With DFT-r2SCAN, we obtain for Sc2HfCu in P4/mmm a ρ(300 K) of 49.5 μΩ·cm.

With DFT-PBEsol, we obtain for B4 N3 P1 in P3m1 a ρ(300 K) of 32.2 μΩ·cm.

With DFT-r2SCAN, we obtain for HfNbPd in P4/nmm a ρ(300 K) of 25.4 μΩ·cm.

With DFT-PBEsol, we obtain for Y3AlN in Pm-3m (+1.6% biaxial strain in the (111) plane) a ρ(300 K) of 24.4 μΩ·cm.

Calculations on ordered ZrCuGe0.5Si0.5Sb in P-4m2 with DFT-PBEsol yield a ρ(300 K) of 30.0 μΩ·cm.

With DFT-r2SCAN, we obtain for Cu1 Ni1 Sr2 in R3m a ρ(300 K) of 11.5 μΩ·cm.

Calculations on Mo1 Si1 Ti1 in Fmmm with DFT-r2SCAN yield a ρ(300 K) of 50.7 μΩ·cm.

Calculations on Ir2 Ru1 W1 in Ama2 with DFT-PBEsol yield a ρ(300 K) of 11.6 μΩ·cm.